DFT results

At the GGA-PBE level, TiSi3O8 (C2) shows a calculated E_gap of 4.25 eV. According to PBE0@PBE, ordered Cs0.5Na0.5Cl (Cmcm) has a calculated E_gap of 6.91 eV.